Calculated properties

m-zirconia, defect pair of Mg incorporated on the Zr sublattice and C incorporated on the O sublattice | PBE0 (remark: C_O(+6) may not be converged) | association energy for C(O)⁶⁺ + Mg(Zr)²⁻ ⇌ (C(O)-Mg(Zr))⁴⁺ (positive = bound) 3.52 eV
GaYBa2S5 [No. 2], neutral missing Ga atom, under gallium-rich conditions | r2SCAN+rVV10 | unrelaxed E_form 6.01 eV | total moment difference (final − initial) 1 μB
MgIn2S4 [Fd-3m], (110) surface, ending in half a plane of S over half a plane of In, half a plane of S and MgInS2, from the bulk band edges | HSE06 | VBM depth below vacuum 7.2 eV
InBi2AgS5 [No. 36], F incorporated on the S sublattice, 4a (0, 0.43, 0.93) | r2SCAN with HSE06 band edges | FWHM at room temperature of the luminescence from hole capture by a centre of charge 0 0.44 eV
beta′-ZnAg, (100)-oriented surface, terminated by a half-occupied layer of Zn over Ag | r2SCAN | electron work function 4.1 eV
Ge5Si11 [No. 1], missing Si atom, 1a site (1.0, 0.5, 0.5), most favorable growth conditions for the defect | r2SCAN with HSE06 band edges (remark: further charges may be stable) | ΔEf(q = +2) with the Fermi energy at the VBM 3.38 eV | ΔEf(q = +1) with the Fermi energy at the VBM 3.14 eV | ΔEf(q = 0) with the Fermi energy at the VBM 3.13 eV | ΔEf(q = -1) with the Fermi energy at the VBM 3.95 eV
Cd3O2S [No. 9], Cd antisite on the S site | HSE06 | transition level ε(2+/+) measured from the VBM 1.09 eV | transition level ε(2+/+) measured down from the CBM 0.05 eV | transition level ε(+/0) measured from the VBM 1.13 eV | transition level ε(+/0) measured down from the CBM 0.01 eV
yttrium orthovanadate (YVO4) [No. 63], F incorporated on the O sublattice, Wyckoff site 8f, x = 0, y = 0.26, z = 0.06 | HSE06 | transition level ε(+/0) measured from the VBM 3.08 eV | transition level ε(+/0) measured down from the CBM 1.79 eV
NbS4 [C2/c], F on S's site, site 8f at 0.23 0.31 0.76, in the growth that favours it most | r2SCAN+rVV10 with HSE06 band edges (remark: further charges may be stable) | ΔEf(q = 0) with the Fermi energy at the VBM 0.97 eV | ΔEf(q = -1) with the Fermi energy at the VBM 1.47 eV
Cu2CdGeSe2S2 [C2], Mg on Cu's site | r2SCAN with HSE06 band edges | transition level ε(+/0) measured from the VBM 1.19 eV | transition level ε(+/0) measured down from the CBM 0.01 eV
MnPtSb [F-43m], (100) surface, ending in half a plane of Pt over MnSb | r2SCAN | directionally averaged tensile surface stress 0.6 N/m
AlSr3Sb3 [No. 64], interstitial Sr | r2SCAN+rVV10 with HSE06 band edges (remark: further charges may be stable) | transition level ε(2+/+) measured from the VBM 0.86 eV | transition level ε(2+/+) measured down from the CBM 0.16 eV